Q: What does HSE06 give for CdHgZn2Te2Se2 (Cm)?
A: The density is 6.125 g/cm³, the mean distance to the nearest neighbour is 2.579 Å, the lattice constant a is 16.12 Å, the lattice constant b is 4.328 Å, the lattice constant c is 7.517 Å and the β of the conventional cell is 117.7 °.

Q: What does r2SCAN give for InGaAs$_{2}$ (Cm, monoclinic) ((001) biaxial strain, ε = +0.75%)?
A: The longest distance from In to its first shell of neighbours is 2.651 Å and the strain normal to the (001) plane is -0.578 %.

Q: What does HSE06 give for La$_{2}$Sc$_{3}$P$_{4}$As (Imm2, orthorhombic) (+2.4% biaxial strain in (010), no Poisson relaxation)?
A: The density of states within about 0.2 eV of the Fermi level is 0.045 states/eV per atom, the energy relative to the unstrained cell is 16.86 meV/atom and the mean in-plane stress, positive in tension is 4.647 GPa.

Q: What does GFN1-xTB (tight binding) give for Ag7Sn (Fm-3m) (+0.5% biaxial strain in the (111) plane) (remark: without LO-TO splitting)?
A: The top optical phonon is 187 cm-1.

Q: What does PBEsol give for Y$_{2}$Pt$_{3}$Cu (R-3m, rhombohedral)?
A: The volume is 17.6 Å³/atom.

Task: estimate the r2SCAN result for Cd2AgInS4 (Cm).
Answer: shear modulus (Hill average) 15.65 GPa, Young's modulus (Hill average) 43.04 GPa, Poisson's ratio (Hill average) 0.375, longitudinal speed of sound in a polycrystal 4.054 km/s and transverse speed of sound in a polycrystal 1.811 km/s

Q: What does PBEsol give for HfMoN$_{2}$ (P-6m2, hexagonal)?
A: The volume is 12.4 Å³/atom.

Q: What does rev-vdW-DF2 give for Ni$_{6}$HfAl (P-6m2, hexagonal)?
A: The energy of formation is -0.45 eV/atom.